Computed values

Q: What does DFT (r2SCAN) give for the F–Li complex (F_N–Li_Ga) in GaN (charge 0, Cs symmetry, local vibrational mode: the 3rd highest of 6, mostly of atoms other than the defect's Li and F, in a phonon gap) (remark: its lab check passed, but had no case like this)?
A: The change in harmonic vibrational wavenumber on substituting ⁶Li for ⁷Li in the defect is 1.5 cm^-1.

Q: What does DFT (r2SCAN) give for Be on In's site next to Si on In's site in zinc-blende InP in F-43m (charge 0, Cs symmetry, local vibrational mode: the 8th highest of 12 found about its light atoms, in a phonon gap) (remark: its lab check passed, but had no case like this; further local modes may be missing; the cell may be too small)?
A: The Δω_harm (²⁸Si→³⁰Si at defect Si) is -0.3 cm^-1.

Q: What does DFT (r2SCAN) give for the Te–H complex (Te_P–H_i) in GaP (charge 0, C3v symmetry, local vibrational mode: the 2nd highest of 2, a bend or wag of H across its bond to Ga, 2-fold degenerate) (remark: the cell may be too small)?
A: The H→D isotope shift of the defect's harmonic vibrational frequency is -228.6 cm^-1 and the ratio of harmonic wavenumbers before and after replacing the H atom in the defect with deuterium is 1.391.

Q: What does DFT (r2SCAN) give for a N substitutional on Se in 2H-WSe2 (2H polytype, at the measured lattice, charge 0, C3v symmetry, local vibrational mode: the highest of 3)?
A: The isotopic shift in harmonic frequency on replacing the defect's ¹⁴N with ¹⁵N is -18.8 cm^-1.